Formula & Space group & System & Functional & Magnetization M [μ_B/atom] \\
\hline
rhombohedral PtNi₃(101̄0) slab & #166 & 6.0 Å film & DFT-LDA & 0.62 \\
tetragonal Fe₅Co₂Pt₂Ni(110) slab & #99 & 7.6 Å film & r2SCAN+rVV10 & 2.07 \\
orthorhombic HfCrP & #62 & - & HSE12 & 1.00 \\
hexagonal TbPtP(112̄0) slab & #187 & 4.1 Å film & GGA-PBEsol & 1.94 \\
RuFeIr4 & Pmmm & (110) surface, 6.5 Å film & r²SCAN & 0.49 \\
TlCrOsO6 & P312 & (11-20) surface, 5.1 Å film & HSE & 0.11 \\
cubic V₃CrPt₁₂ & #229 & - & DFT-LDA & 0.40 \\
trigonal Ni₇Cu₂(112̄0) slab & #162 & 4.3 Å film & r²SCAN & 0.60 \\